Calculated properties

| crystal | case | functional | remark | result |
|---|---|---|---|---|
| a-SiO2 (4.1 OH/nm²) | butanethiol adsorbed, 1.45 nm² cell, gas at 10 Pa | transition-state theory on ωB97M-V//r2SCAN+rVV10 | not checked against measurements; one patch of a glass that a learned potential made; the slab has a lower form | log10 of the equilibrium fractional coverage by the intact molecule, ignoring reactions (250 °C) -5.1 |
| diamond (C) | substitutional Cu atom (Cu_{C}) | r2SCAN | this charge state isn't settled | Bader charge of the Cu atom (defect charge +1) 0.69 e |
| an O vacancy in a stack of monoclinic HfO2(010) between Mo(110) electrodes with 5.6 more O per nm² | 4.3 Å from the electrode's outer plane at interface 2, in the monoclinic HfO2, at a site bonded to 4 Hf, 9.4×10¹³ per cm² | LAK | one site in one model; only metastable here; not checked against measurements | formation energy at the electrode's Fermi level (against O2 molecules) 6.47 eV; scavenging energy to move this site's O into the electrode (negative if favourable) (between the electrode's inner atoms) 5.80 eV; energy to move this site's O to the nearer interface (negative if favourable) 2.67 eV |
| SnClI2 → SnClI + I (gas phase) | - | r2SCAN-D4//ωB97X-D3(BJ) | not checked against measurements | bond dissociation energy at 0 K 1.08 eV |